When GaN (wurtzite), Sr content 4.17% and Si content 4.17% of cation sites (stress-free, single Ga<sub>44</sub>Sr<sub>2</sub>Si<sub>2</sub>N<sub>48</sub> special quasirandom structure, lowest-barrier path found without constraints for polarization reversal in 48 formula units) is calculated with GGA-PBEsol (remark: not checked against measurements), the polarization reversal barrier is 104.0 meV per formula unit.
We ran r²SCAN on InAs [F-43m, #216] (pulled along [111] under a steady isostatic pressure of 4 GPa, otherwise free to deform, stress and strain zeroed after pressurization) and found that its volumetric strain at a tensile strain of 15% is 8.2 %, its volumetric strain at a tensile strain of 17.5% is 9.8 %, its volumetric strain at a tensile strain of 20% is 12.0 %, its volumetric strain at a tensile strain of 21.4% is 13.2 %, its volumetric strain at a tensile strain of 22.5% is 14.3 % and its volumetric strain at a tensile strain of 23.8% is 15.4 %.
When an isolated W adatom on strained Al(111) (in-plane ε<sub>xx</sub> = ε<sub>yy</sub> = −1.5%) is calculated with RPBE (remark: not checked against measurements; the adatom is metastable, as it's lower once it enters or rearranges the surface), the lowest hopping diffusion barrier is 0.090 eV and the exchange diffusion barrier with a surface atom is 0.475 eV.
We ran transition-state theory on RPBE with r2SCAN+rVV10's prefactor on O_1 on Ta(100) (remark: the same calculation in r2SCAN+rVV10 missed its lab check on barriers) and found that its Γ<sub>hop</sub> per path in the easiest direction at 25 °C is 6e+07 s⁻¹, its Γ<sub>hop</sub> per path in the easiest direction at 100 °C is 5.4e+08 s⁻¹, its Γ<sub>hop</sub> per path in the easiest direction at 250 °C is 6.5e+09 s⁻¹ and its Γ<sub>hop</sub> per path in the easiest direction at 400 °C is 2.5e+10 s⁻¹.
We ran one-shot HSE06 on r2SCAN+rVV10 orbitals and geometries on a Pca2_1 Hf<sub>0.5</sub>Zr<sub>0.5</sub>O<sub>2</sub> (101) slab in vacuum (8 cation layers) (3 H<sub>2</sub>O adsorbed per side and 1 H⁺ moved to the negative side from the positive side for every 37 Å², alternately stacked Hf and Zr planes, polar direction parallel to c) (remark: not checked against measurements; the bare film is only metastable; sensitive to the arrangement of H) and found that its ionization energy shift with respect to the bare film (referenced to the bulk band edge, average of both faces) is -1.15 eV.
We ran optB88-vdW//rev-vdW-DF2 on the reaction TiCl4* → TiCl3* + Cl* on Al-terminated γ-TiAl(110) precovered with 6.6 C2H5 per nm² (1.37 nm² surface supercell) (remark: the same calculation in rev-vdW-DF2 missed its lab check on clean surfaces' barriers; the saddle has no imaginary mode on a rigid slab; the surface itself rearranges; the layer rearranges into a higher form than its reference, and a lower one may exist; may include a further rebuilding of the surface) and found that its energy of the activated complex relative to the reactant in the gas phase is 1.05 eV.
When the band of the less bonded S-H stretch of hydrogen-bonded SH2 bonded to Zn (one mode per cell) at the reacting site before the step S-H* + SiMe3(NMe2) → S-SiMe3* + HNMe2 on cubic (zinc-blende) ZnS(110) with H<sub>2</sub>S adsorbed two-thirds molecularly and one-third dissociatively as SH and H, at one molecule per surface Zn site (1.2 nm² supercell) is calculated with GGA-PBEsol (remark: not checked against measurements; rough, from few k-points), the sum of the two in-plane components of the infrared intensity per cell is 280 km/mol.
When one impact of a neutral 75 eV Ar atom on fluorinated monoclinic HfO<sub>2</sub>(-111) surface with 18.3 F atoms per nm² (normal impact, in-plane distance from the aim point 1.14 Å for F (height 1.0 Å) and 1.30 Å for Hf (depth 0.5 Å), sample at 0 K, depths referenced to the topmost host atom, negative outward) is calculated with r2SCAN molecular dynamics (remark: one trajectory, not a mean), the total kinetic energy of the slab atoms after 0.7 fs is 0.00 eV, the total kinetic energy of the slab atoms after 4.1 fs is 0.00 eV, the total kinetic energy of the slab atoms after 7.5 fs is 0.01 eV, the total kinetic energy of the slab atoms after 11 fs is 0.60 eV, the total kinetic energy of the slab atoms after 14.7 fs is 5.95 eV and the total kinetic energy of the slab atoms after 18.8 fs is 12.09 eV.
We ran r2SCAN+rVV10 on 1H-WS<sub>2</sub> monolayer (free-standing) with two nearest-possible S vacancies on opposite faces, plus one P atom (transition-state structure for through-plane transport) (remark: bonds of the sheet break open) and found that its magnetic moment from the integrated net spin density is 1 μB.
We ran transition-state theory with Eckart tunneling on PW6B95-D3(BJ)//ωB97X-D3(BJ) on the gas-phase protolysis InCp + HBr → InBr + CpH (remark: the same calculation in ωB97M-V missed its lab check on rates) and found that its log₁₀ of the second-order rate constant (cm³ molecule⁻¹ s⁻¹) in the infinite-pressure limit at 100 °C is -16.6, its log₁₀ of the second-order rate constant (cm³ molecule⁻¹ s⁻¹) in the infinite-pressure limit at 200 °C is -15.8, its log₁₀ of the second-order rate constant (cm³ molecule⁻¹ s⁻¹) in the infinite-pressure limit at 300 °C is -15.3 and its log₁₀ of the second-order rate constant (cm³ molecule⁻¹ s⁻¹) in the infinite-pressure limit at 400 °C is -14.9.
We ran HSE on C on Ga's site with added H near the interface of Si3N4 on the polar faces of GaN (at a depth of 3.7 Å in GaN, measured from interface 1 between its Ga face (0001) and Si<sub>3</sub>N<sub>4</sub>) (remark: one site in one model; the passivant doesn't stay bonded at the defect; not checked against measurements) and found that its hydrogen binding energy (positive when bound, relative to the free atom) for a charge-conserving reaction at q = +2 is 4.34 eV, its hydrogen binding energy (positive when bound, relative to the free atom) for a charge-conserving reaction at q = +1 is 2.94 eV, its H binding energy E<sub>b</sub> (free-atom reference, E<sub>F</sub> at the GaN VBM, positive = bound) is 4.34 eV and its H removal energy referenced to the free atom at E<sub>F</sub> = (E<sub>c</sub> + E<sub>v</sub>)/2 of GaN (positive if bound) is 3.54 eV.
When W [Pm-3n, #223] (A15-type, sheared along [100] on the (011) plane, remaining stresses relaxed to zero) is calculated with RPBE (remark: the same calculation in r2SCAN missed its lab check), the ideal shear strength (ISS) taken as the first peak in true stress is 19.1 GPa.